First-principles data

With r2SCAN with semicore states, we obtain for an O atom (bonded to 2 In and 1 Ga at 1.85 to 2.13 Å) in amorphous InGaZnO4 (cooled at 3 K/ps) (defect-free, quenched sample 2) (remark: such values missed their lab check; a learned potential made the glass) a ¹⁷O C_Q of 5.98 MHz.